HSE06+D3(BJ)//r2SCAN+rVV10 predicts that a 4-atom Ag cluster on monolayer MoSe2 (lowest form found, unreacted with the surface) (remark: the same calculation in r2SCAN+rVV10 missed its lab check) has an island binding energy per atom with respect to well-separated adatoms (> 0 if bound) of 0.76 eV, an average binding energy per atom of the supported cluster, free-atom reference (positive = bound) of 1.64 eV and an E_2 + E_2 − EN (adsorbed clusters, N the total number of atoms) of 1.11 eV.
r2SCAN+rVV10 predicts that In_5 on clean distorted-cubic TaN(100) (most stable cluster geometry obtained, surface reaction not included) (remark: this method missed its lab check; the slab's magnetism may be an artefact; a soft, vacancy-free slab, unlike the real crystal) has an island binding energy per atom with respect to well-separated adatoms (> 0 if bound) of 0.24 eV, an energy to remove one atom from the cluster as an isolated adatom of 0.34 eV, an average binding energy per atom of the supported cluster, free-atom reference (positive = bound) of 2.71 eV and an E_3 + E_2 − EN (adsorbed clusters, N the total number of atoms) of 0.23 eV.